{"formula": "Hf₂CS MAX phase", "xc": "PET-OMAD-S (machine-learned potential)", "formation energy [eV atom⁻¹]": -1.45}
{"formula": "cubic perovskite CdHfO₃", "xc": "DFT-PBEsol", "formation energy [eV atom⁻¹]": -2.27}